Computed values

hybrid DFT (HSE06) predicts that a neutral Ar interstitial in Ti10Al3Sb3 (P-62m) (32-atom cell, from the pure elements) (remark: doubtful: it includes the strain energy of another functional's geometry) has a formation enthalpy of 4.5 eV.

hybrid DFT (HSE06) gives a neutral Rb vacancy in CsRbMg2Bi2 (P4mm) (24-atom cell, from the pure elements) (remark: doubtful: it includes the strain energy of another functional's geometry) a formation enthalpy of 1.8 eV.